formula, space group, system, method, distance from Fe to its nearest atom (at the core) [Å], Löwdin charge of Fe (at the core) [e], distance of its best site from the core's centre [Å], excess Voronoi volume of its best site in the clean core [%]
Al, No. 225, "substitutional Fe (Al site) at the 1/2⟨110⟩ dislocation of edge character, slip vector 1/2⟨110⟩ on (111), line sense along ⟨112⟩, one defect per 9.8 Å of dislocation length", PBEsol, 2.53, 0.44, 3.6, -2.0